DFT results

At the transition-state theory on CCSD(T)//PBE0-D3(BJ) level, the gas-phase reaction AsH2(tBu) + HF → AsH(tBu)F + H2 (remark: not checked against measurements; the barrier from the reactants' complex may be much higher) shows a log10 of the reaction frequency per molecule (s⁻¹) in 100 Pa of co-reactant at 200 °C of -21.2, a log10 of the reaction frequency per molecule (s⁻¹) in 100 Pa of co-reactant at 300 °C of -17.0 and a log10 of the reaction frequency per molecule (s⁻¹) in 100 Pa of co-reactant at 400 °C of -14.0.
At the transition-state theory on PBE0-D3(BJ) level, the gas-phase reaction Hf(OiPr)4 + H2S → Hf(OiPr)3(SH) + iPrOH (remark: not checked against measurements; the saddle lies below the separated products; the barrier from the reactants' complex may be much higher) shows a log10 of the reaction frequency per molecule (s⁻¹) in 100 Pa of co-reactant at 200 °C of 0.8, a log10 of the reaction frequency per molecule (s⁻¹) in 100 Pa of co-reactant at 300 °C of 0.8 and a log10 of the reaction frequency per molecule (s⁻¹) in 100 Pa of co-reactant at 400 °C of 0.9.
According to transition-state theory on ωB97M(2)//PBE0-D3(BJ), the gas-phase reaction Mg(OtBu)2 + NH3 → Mg(NH2)(OtBu) + tBuOH (remark: not checked against measurements; the saddle lies below the separated products; the reactants first form a complex; the barrier from the reactants' complex may be much higher) has a log10 of the reaction frequency per molecule (s⁻¹) in 100 Pa of co-reactant at 200 °C of 1.8, a log10 of the reaction frequency per molecule (s⁻¹) in 100 Pa of co-reactant at 300 °C of 3.0 and a log10 of the reaction frequency per molecule (s⁻¹) in 100 Pa of co-reactant at 400 °C of 3.9.
At the transition-state theory on CCSD(T)//PBE0-D3(BJ) level, the gas-phase reaction Ru(EtCp)Et(CO)2 + SiH4 → Ru(EtCp)H(CO)2 + SiH3Et (remark: not checked against measurements; oxidative addition wasn't searched) shows a log10 of the reaction frequency per molecule (s⁻¹) in 100 Pa of co-reactant at 200 °C of -32.4, a log10 of the reaction frequency per molecule (s⁻¹) in 100 Pa of co-reactant at 300 °C of -26.3 and a log10 of the reaction frequency per molecule (s⁻¹) in 100 Pa of co-reactant at 400 °C of -22.0.
According to transition-state theory on ωB97M(2)//PBE0-D3(BJ), the gas-phase reaction AlHMe2 + NH3 → AlMe2(NH2) + H2 (remark: not checked against measurements; the barrier from the reactants' complex may be much higher) has a log10 of the reaction frequency per molecule (s⁻¹) in 100 Pa of co-reactant at 200 °C of 1.3, a log10 of the reaction frequency per molecule (s⁻¹) in 100 Pa of co-reactant at 300 °C of 1.5 and a log10 of the reaction frequency per molecule (s⁻¹) in 100 Pa of co-reactant at 400 °C of 1.7.
At the transition-state theory on PBE0-D3(BJ) level, the gas-phase reaction CaCp2 + H2O → CaCp(OH) + CpH (remark: not checked against measurements; the saddle lies below the separated products; the barrier from the reactants' complex may be much higher) shows a log10 of the reaction frequency per molecule (s⁻¹) in 100 Pa of co-reactant at 200 °C of 0.7, a log10 of the reaction frequency per molecule (s⁻¹) in 100 Pa of co-reactant at 300 °C of 1.5 and a log10 of the reaction frequency per molecule (s⁻¹) in 100 Pa of co-reactant at 400 °C of 1.8.
According to transition-state theory on r2SCAN-D4//PBE0-D3(BJ), the gas-phase reaction MoOCl4 + H2O → MoOCl3(OH) + HCl (remark: not checked against measurements; the barrier from the reactants' complex may be much higher) has a log10 of the reaction frequency per molecule (s⁻¹) in 100 Pa of co-reactant at 200 °C of 0.8, a log10 of the reaction frequency per molecule (s⁻¹) in 100 Pa of co-reactant at 300 °C of 1.2 and a log10 of the reaction frequency per molecule (s⁻¹) in 100 Pa of co-reactant at 400 °C of 1.4.
According to transition-state theory on PBE0-D3(BJ)//ωB97M-V, the gas-phase reaction GaI3 + NH3 → GaI2(NH2) + HI (remark: not checked against measurements; the saddle lies below the separated products; the barrier from the reactants' complex may be much higher) has a log10 of the reaction frequency per molecule (s⁻¹) in 100 Pa of co-reactant at 200 °C of -4.0, a log10 of the reaction frequency per molecule (s⁻¹) in 100 Pa of co-reactant at 300 °C of -2.7 and a log10 of the reaction frequency per molecule (s⁻¹) in 100 Pa of co-reactant at 400 °C of -1.9.
At the transition-state theory on CCSD(T)//PBE0-D3(BJ) level, the gas-phase reaction HfCp2Me2 + HF → HfCp2MeF + CH4 (remark: not checked against measurements; the reactants first form a complex; the barrier from the reactants' complex may be much higher) shows a log10 of the reaction frequency per molecule (s⁻¹) in 100 Pa of co-reactant at 200 °C of 1.5, a log10 of the reaction frequency per molecule (s⁻¹) in 100 Pa of co-reactant at 300 °C of 1.6 and a log10 of the reaction frequency per molecule (s⁻¹) in 100 Pa of co-reactant at 400 °C of 1.7.
According to transition-state theory on ωB97M(2)//PBE0-D3(BJ), the gas-phase reaction Rh(Me-amd)(cod) + H2 → RhH(cod) + HMe-amd (Me-amd: N,N'-dimethylacetamidinato, cod: 1,5-cyclooctadiene) (remark: not checked against measurements; the saddle lies below the separated products; oxidative addition wasn't searched) has a log10 of the reaction frequency per molecule (s⁻¹) in 100 Pa of co-reactant at 200 °C of -6.5, a log10 of the reaction frequency per molecule (s⁻¹) in 100 Pa of co-reactant at 300 °C of -3.6 and a log10 of the reaction frequency per molecule (s⁻¹) in 100 Pa of co-reactant at 400 °C of -2.5.
At the transition-state theory on ωB97M-V//PBE0-D3(BJ) level, the gas-phase reaction In(iPr-amd)3 + H2O → In(OH)(iPr-amd)2 + HiPr-amd (iPr-amd: N,N'-diisopropylacetamidinato) (remark: not checked against measurements; the saddle lies below the separated products; the barrier from the reactants' complex may be much higher) shows a log10 of the reaction frequency per molecule (s⁻¹) in 100 Pa of co-reactant at 200 °C of 0.5, a log10 of the reaction frequency per molecule (s⁻¹) in 100 Pa of co-reactant at 300 °C of 0.7 and a log10 of the reaction frequency per molecule (s⁻¹) in 100 Pa of co-reactant at 400 °C of 0.8.
At the transition-state theory on ωB97M(2)//PBE0-D3(BJ) level, the gas-phase reaction Ti(NEt2)4 + NH3 → Ti(NH2)(NEt2)3 + HNEt2 (remark: not checked against measurements; the barrier from the reactants' complex may be much higher) shows a log10 of the reaction frequency per molecule (s⁻¹) in 100 Pa of co-reactant at 200 °C of -5.9, a log10 of the reaction frequency per molecule (s⁻¹) in 100 Pa of co-reactant at 300 °C of -4.6 and a log10 of the reaction frequency per molecule (s⁻¹) in 100 Pa of co-reactant at 400 °C of -3.6.